With r2SCAN meta-GGA, we obtain for the recoil ejection of Cl from the surface of initially clean Mo(110) with 10.7 Cl atoms added per nm² (outermost Cl atom with 1 Cl-Mo bond to the surface, recoil along the outward surface normal, 0.84 nm² cell, 0 K) a Cl–Mo bond length to the surface before the recoil of 2.38 Å, a pre-recoil Bader charge Q_B of the Cl that receives the kick of -0.55 e and a mean Bader charge on the bonded Mo neighbors before the kick of 0.32 e.